First-principles data

We ran PBEsol on Al2Ga3YN6 (P-4m2) (remark: without LO-TO splitting) and found that its highest phonon wavenumber at q = 0 (without LO–TO splitting) is 750 1/cm. We ran PET-OMat-S (machine-learned potential) on Co4FeGe3 (P4/mmm) (remark: without LO-TO splitting) and found that its highest phonon wavenumber at q = 0 (without LO–TO splitting) is 255 1/cm.